crystal  system  functional  remark  result
zinc blende GaN with Gd on 50% of the cation sites  stress-free, one quasi-random Ga24Gd24N48 cell  DFT-LDA  the same calculation in HSE06 missed its lab check; 4f levels left out  calculated band gap E_g (counting any defect levels) 1.57 eV
dissociation of adsorbed EtCpH into adsorbed EtCp and H on Mo(110)  EtCpH: 1-ethylcyclopentadiene  harmonic transition-state theory on rev-vdW-DF2  this method missed its lab check on barriers  log10(k_1/s⁻¹), forward step, T = 200 °C 11.5; log10(k_1/s⁻¹), forward step, T = 300 °C 11.8; log10(k_1/s⁻¹), forward step, T = 400 °C 12.0; log10 of the reverse rate constant in s⁻¹ at 300 °C, per site at unit coverages 4.2; log10 of the reactive sticking probability at 300 °C 0.0